Calculated properties

optB86b-vdW predicts that the (11-20) surface of SrPtPoO6 (P312) (10.8 Å film) (remark: doubtful: it includes the strain energy of another functional's geometry) has a surface energy of 1.44 J/m².
r2SCAN gives MgIr2Zn6 (11-20) (R-3m) (10.9 Å film) a surface energy of 1.18 J/m².